Computed values

- Pd6AlIn (Fm-3m), 1 + 1 superlattice: OFR2 formation energy per atom -0.50 eV/atom
- HgIn4SeTe2 (P2/m, #10): r2SCAN atomic volume 28.4 Å³ per atom